Simulation summary

[PBE] zinc-blende GaAs in F-43m: calculated band gap = 0.15 eV; vs lab value: band gap 1.4 eV (300 K)
[PBE] calcium rhenium hydride CaReH9 in P63/mmc: static dielectric constant = 27.5
[PBE+D3(BJ)] ordered InSe0.5S0.5 in P-6m2: hole mass (harmonic mean over directions) = 0.179 m_e, shear modulus (Hill average) = 15.08 GPa, Young's modulus (Hill average) = 38.44 GPa, elastic constant C11 = 68.02 GPa, elastic constant C12 = 22.92 GPa
[PBEsol] intermetallic Ta2WMoAl12 in Pmmm (remark: doubtful): density of states within about 0.4 eV of the Fermi level = 0.373 states/eV per atom
[PBE] scandium cobalt iridium oxide Sc2CoIrO6 in C2/m: calculated smallest direct gap = 0.527 eV
[PBEsol] copper chromium sulfide CuCrS2 in R-3m, uniaxial [0001] strain of -3%, laterally clamped: mean electron effective mass = 0.84 m_e
[PET-OMat-S (machine-learned potential)] ordered Mg0.5Zn0.5O in P-4m2, under biaxial strain of +1.5% in the (001) plane: energy relative to the unstrained cell = 1.917 meV/atom, mean in-plane stress, positive in tension = 1.658 GPa
[rSCAN] cubic perovskite YAlO3: hole mass (harmonic mean over directions) = 0.749 m_e